According to LAK on r²SCAN geometries, an In atom (neighbours O at 2.02, 2.11, 2.16, 2.20 and 2.26 Å; nearest metal Zn at 3.03 Å; 5.02 Å from the defect) at an O vacancy (charge +1; the missing O was bonded to 2 In and 2 Zn; nearest metals Zn at 1.9 Å, In at 2.2 Å, In at 2.3 Å, Zn at 2.5 Å and Zn at 3.2 Å) in amorphous InGaZnO4 (cooled at 270 K/ps) (remark: a learned potential made the glass; this form is never the stable one in HSE06) has a net s spin on the atom (in its PAW sphere) of 0.004 electrons, a net p spin on the atom (in its PAW sphere) of 0.002 electrons and a net d spin on the atom (in its PAW sphere) of 0.000 electrons.